Crystal; Symmetry; Theory; Cell volume per atom [Å3/atom]
Hf6NiGa2; P-62m; DFT (r2SCAN); 19.2
Ba2MgAu; No. 156; DFT (r2SCAN); 44.0